Calculated properties

tetragonal Mn₃Co (P4̄m2) | MACE-MPA-0 (machine-learned potential) | arithmetic mean of the Voigt and Reuss shear moduli 103.0 GPa | aggregate Young's modulus Y (VRH) 246.0 GPa | highest Γ-point phonon frequency of the simulation cell 206.7 cm-1 | νH 0.194 | longitudinal wave velocity of the polycrystalline aggregate 5.633 km s⁻¹ | polycrystalline transverse sound velocity 3.469 km s⁻¹
orthorhombic ordered Sn₀.₅Ge₂.₅Pb (Pmm2) | PET-OMat-S (machine-learned potential) | arithmetic mean of the Voigt and Reuss shear moduli 20.74 GPa | aggregate Young's modulus Y (VRH) 53.44 GPa | νH 0.288 | longitudinal wave velocity of the polycrystalline aggregate 3.353 km s⁻¹ | polycrystalline transverse sound velocity 1.828 km s⁻¹ | ΘD (elastic) 195.4 K
TiRhCoGa (F-43m) | PET-OMat-S (machine-learned potential) | arithmetic mean of the Voigt and Reuss shear moduli 57.91 GPa | aggregate Young's modulus Y (VRH) 157.2 GPa | highest Γ-point phonon frequency of the simulation cell 267.9 cm-1 | νH 0.357 | longitudinal wave velocity of the polycrystalline aggregate 5.511 km s⁻¹ | polycrystalline transverse sound velocity 2.600 km s⁻¹
Ca3Ga4Si2 (C2/m) | PET-MAD-S 1.6 (machine-learned potential) | arithmetic mean of the Voigt and Reuss shear moduli 43.61 GPa | aggregate Young's modulus Y (VRH) 105.0 GPa | νH 0.204 | longitudinal wave velocity of the polycrystalline aggregate 5.516 km s⁻¹ | polycrystalline transverse sound velocity 3.365 km s⁻¹ | ΘD (elastic) 396.0 K
cubic ZrAgF₆ (Fm3̄m) | SevenNet-l3i5 (machine-learned potential) | arithmetic mean of the Voigt and Reuss shear moduli 3.03 GPa | aggregate Young's modulus Y (VRH) 8.98 GPa | elastic stiffness constant C11 78.79 GPa | elastic stiffness constant C12 76.39 GPa | elastic stiffness constant C44 5.53 GPa | νH 0.481
trigonal Pd₂PTe₃ (P3̄m1) | MACE-MPA-0 (machine-learned potential) | arithmetic mean of the Voigt and Reuss shear moduli 13.34 GPa | aggregate Young's modulus Y (VRH) 35.14 GPa | elastic stiffness constant C11 76.64 GPa | elastic stiffness constant C12 48.87 GPa | elastic stiffness constant C13 16.25 GPa | elastic stiffness constant C33 28.14 GPa
tetragonal La₅Ag₄Si (P4/mmm) | PET-OMAD-S (machine-learned potential) | arithmetic mean of the Voigt and Reuss shear moduli 13.86 GPa | aggregate Young's modulus Y (VRH) 38.48 GPa | elastic stiffness constant C11 72.92 GPa | elastic stiffness constant C12 60.95 GPa | elastic stiffness constant C13 49.60 GPa | elastic stiffness constant C33 60.86 GPa
rhombohedral Rh₃Pt₂ (R3̄m) | SevenNet-l3i5 (machine-learned potential) | arithmetic mean of the Voigt and Reuss shear moduli 65.57 GPa | aggregate Young's modulus Y (VRH) 180.7 GPa | elastic stiffness constant C11 368.2 GPa | elastic stiffness constant C12 208.2 GPa | elastic stiffness constant C13 176.5 GPa | elastic stiffness constant C33 358.7 GPa